{"compound": "amorphous InGaZnO4", "system": "O atom (bonded to 2 Ga and 1 Zn; 2.49 Å from the defect) at an O vacancy holding two H (charge 0; as two H on metals; the missing O was bonded to 2 Ga and 1 Zn; nearest metals Ga at 1.9 Å, Zn at 2.1 Å, Ga at 2.5 Å, Ga at 3.1 Å and Zn at 3.4 Å)", "method": "HSE06 on r²SCAN geometries", "remark": "such values missed their lab check; a learned potential made the glass", "¹⁷O quadrupole coupling constant (C_Q) [MHz]": 5.32}